Simulation summary

uncovered Ru(0001) compared with a SiOCH surrogate, methylated amorphous SiO<sub>2</sub> carrying 2.8 Si-bound CH<sub>3</sub> and 1.4 OH per nm², initial uptake of tricarbonyl(1,3-cyclohexadiene)ruthenium after the inhibitor bis(dimethylamino)dimethylsilane (100 Pa; a layer with a one-molecule gap in each cell wherever it stays, which leaves SiOCH with none), precursor pressure at the surface 10 Pa | transition-state theory on r²SCAN+rVV10 (no better than guessing on published processes) (remark: this method missed its lab check on sticking probabilities; first steps on ideal surfaces, not a film's selectivity; one patch of a glass that a learned potential made; the limits are for a further step that takes 1 s or no time; the slab may have a lower form; this approach missed its lab check on selectivity; uptake on Ru(0001) may be too high) | minimum log10 ratio of the uptake rate on Ru(0001) to that on SiOCH at 150 °C: 14.6 | minimum log10 ratio of the uptake rate on Ru(0001) to that on SiOCH at 250 °C: 13.1 | minimum log10 ratio of the uptake rate on Ru(0001) to that on SiOCH at 350 °C: 12.0 | maximum log10 ratio of uptake rates, Ru(0001) over SiOCH, at 150 °C (upper bound): 15.6 | maximum log10 ratio of uptake rates, Ru(0001) over SiOCH, at 250 °C (upper bound): 15.1 | maximum log10 ratio of uptake rates, Ru(0001) over SiOCH, at 350 °C (upper bound): 13.5